DFT results

Task: estimate the r²SCAN result for Cr3Se4 [R-3] (on the lattice of Mo3Se4).
Answer: calculated band gap 0.00 eV

Q: What does LDA give for Ti2Ga [Cmcm] (+3% shear strain between [001] and [100])?
A: The calculated band gap is 0.00 eV.

Task: estimate the GGA-PBEsol result for Na2AgAuS2 [P-6m2].
Answer: calculated band gap 0.00 eV

Q: What does HLE17 give for monoclinic AlIn4N3As2 [Cm]?
A: The calculated band gap is 0.00 eV.

Q: What does HSE give for orthorhombic Ni4Fe5Si3 [Imm2] (Imm2 configuration, 67% heteroatomic pairs)?
A: The calculated band gap is 0.00 eV.

Task: estimate the WC result for Si2C3 [C2/m] (+1% uniaxial strain along [100]).
Answer: calculated band gap 1.01 eV

Task: estimate the HSE result for monoclinic Al2InP3 [C2/m] (pressure: 1 GPa).
Answer: calculated band gap 1.18 eV

Task: estimate the HSE result for trigonal MnNa2F6 [P-31m] (magnetic ordering: ferromagnetic).
Answer: calculated band gap 5.39 eV

Task: estimate the DD-RSH-CAM result for C4Cl3CoO4Si [R3].
Answer: calculated band gap 7.61 eV

Task: estimate the HSE result for trigonal In2SbTe3 [P-3m1].
Answer: calculated band gap 0.00 eV

Q: What does M08-HX give for trigonal HgCd5S5Te [P3m1]?
A: The calculated band gap is 2.58 eV.

Q: What does r²SCAN give for orthorhombic Co2Pd3RuSi3 [Amm2]?
A: The calculated band gap is 0.00 eV.

Q: What does HSE06+D3 give for monoclinic C4H4O2 [P2_1] ((001) biaxial strain, ε = +1%)?
A: The calculated band gap is 5.03 eV.

Task: estimate the HSE result for trigonal Ga2AsSb [P3m1].
Answer: calculated band gap 0.00 eV
Experimentally, GaAs0.5Sb0.5 (alloy, F-43m) has a band gap of 0.81 eV.

Task: estimate the LDA result for Ir4HgAl3 [P4/mmm].
Answer: calculated band gap 0.00 eV

Q: What does HSE give for monoclinic TiMo2Se6 [C2/m]?
A: The calculated band gap is 0.00 eV.

Task: estimate the GGA-PBEsol result for rhombohedral Ag3KRb2Sb2 [R-3m] ((10-10) biaxial strain, ε = -2%).
Answer: calculated band gap 1.16 eV

Q: What does OFR2 give for rhombohedral B4N2PSb [R3m]?
A: The calculated band gap is 0.00 eV.

Task: estimate the r2SCAN+SOC result for tetragonal InPt2 [I4/mmm] (pressure: 15 GPa).
Answer: calculated band gap 0.00 eV

Task: estimate the GGA-PBEsol result for rhombohedral Ni3Mn3Fe [R3m] (uniaxially strained by -1.6% along [0001]).
Answer: calculated band gap 0.00 eV

Q: What does OFR2 give for hexagonal Ir7Ge3Si [P-6m2] (lattice parameters set to Pt7Ge3Si values)?
A: The calculated band gap is 0.00 eV.

Q: What does PBEsol+D3(BJ) give for orthorhombic SnHgAg2Te4 [Pmm2]?
A: The calculated band gap is 0.00 eV.

Q: What does HSE give for monoclinic InScY6N8 [P2/m]?
A: The calculated band gap is 1.47 eV.

Q: What does rSCAN give for monoclinic SnMg2O3 [P2/m] (remark: doubtful: the gap is so narrow that the bands may be crossed or inverted)?
A: The calculated band gap is 0.04 eV.

Q: What does GGA-PBEsol give for tetragonal Cu8Ge [I4/mmm] ((001) biaxial strain, ε = -0.5%)?
A: The calculated band gap is 0.00 eV.

Task: estimate the r²SCAN result for monoclinic RuK4O4 [C2/m].
Answer: calculated band gap 0.60 eV

Q: What does HSE give for orthorhombic SnHgNa2S2Te2 [Fmm2]?
A: The calculated band gap is 0.72 eV.

Q: What does HSE give for rhombohedral PbGe4 [R-3m]?
A: The calculated band gap is 0.00 eV.

Task: estimate the LDA result for trigonal ZrTi2Se2Te4 [P3m1] ((0001) biaxial strain, ε = +0.8%).
Answer: calculated band gap 0.00 eV

Task: estimate the rev-vdW-DF2 result for rhombohedral Bi4Se3 [R-3m] (lattice parameters set to Sb4Se3 values).
Answer: calculated band gap 0.00 eV

Task: estimate the HSE result for orthorhombic CdSn2PbTe4 [Pmm2].
Answer: calculated band gap 0.00 eV

Q: What does HISS give for Zr3PtNiZnAl3 [P-6]?
A: The calculated band gap is 0.00 eV.